Computed values

iridium (001)/TiO2-terminated strontium titanate (001) (cubic perovskite type) stack
functional: r2SCAN+rVV10 with HSE06 band edges
electron barrier: 0.792 eV

Tl2ZnSnO6 [Ibca], (111) surface
functional: DFT-r2SCAN
ionization energy: 6.46 eV